Simulation summary

Q: What does r²SCAN give for Ru3FeLa4As4O4 (P-4m2)?
A: The minimum La–O interatomic distance is 2.37 angstrom, the minimum Ru–As interatomic distance is 2.42 angstrom and the minimum Fe–As interatomic distance is 2.43 angstrom.

Task: estimate the r²SCAN result for MnCo5 intermetallic (P-62m).
Answer: shortest Co–Co distance 2.48 angstrom and minimum Mn–Co interatomic distance 2.49 angstrom